{"compound": "low-density amorphous InGaZnO4 (5.53 g/cm³)", "system": "O atom (neighbours Ga at 1.82 Å (which has 4 O), Zn at 1.98 Å (5 O), In at 2.14 Å (4 O); 2.4 Å from the defect) at an O vacancy (charge 0; the missing O was bonded to 1 In and 2 Ga; nearest metals Ga at 1.6 Å, In at 1.7 Å, Ga at 2.5 Å, Zn at 3.0 Å and Ga at 3.5 Å)", "method": "LAK on r²SCAN geometries", "remark": "such values missed their lab check; a learned potential made the glass", "¹⁷O quadrupolar coupling constant C_Q [MHz]": 4.88, "EFG asymmetry parameter η": 0.37}